Calculated properties

## copper (Cu) (Fm-3m, no. 225), Mn impurity on the (111) surface, unreconstructed vicinal (332) surface, close-packed B-type steps (triangular microfacet), terrace width 11.7 Å, one Mn atom per 7.6 Å of step length
RPBE on rescaled PBEsol geometries results
remark: not checked against measurements; the binding is too near zero to tell its sign
E_terrace − E_step (total energies at the most stable site of each kind, positive if the step is preferred): 0.01 eV
change in step energy per unit length on moving Mn from the terrace to the step: -2 meV/Å
log₁₀(θ_step/θ_terrace) for the most favorable step and terrace sites in the dilute Boltzmann limit at 25 °C: 0.2
log₁₀(θ_step/θ_terrace) for the most favorable step and terrace sites in the dilute Boltzmann limit at 200 °C: 0.2
log₁₀(θ_step/θ_terrace) for the most favorable step and terrace sites in the dilute Boltzmann limit at 400 °C: 0.1